| Compound | System | Theory | Remark | net Ir growth per cycle at 100 °C [atoms/nm²] |
|---|---|---|---|---|
| thermal ALD of Ir on Ir(111) using sequential pulses of Ir(acac)3, CH3CH2I and H2 | doses: 10 Pa for 2 s then 100 Pa for 10 s then 100 Pa for 10 s, with 5 s purges, acac: acetylacetonate | a mean-field microkinetic model on rev-vdW-DF2 (worse than guessing on published processes) | this model missed its lab check; the model has no sink for the precursor's carbon, so any that stays limits growth; no growth of Ir, with solid C favoured; that may be false, as this functional puts deposition too far uphill | 0.00 |